First-principles data

Within r2SCAN+rVV10, Ru_Al in Al4Sb3As [P-43m] (alloy with ordered site occupancies) is found to have a net atomic charge of Ru from Bader analysis, defect charge state +1 of -0.12 e and a net atomic charge of Ru from Bader analysis, defect charge state 0 of -0.13 e.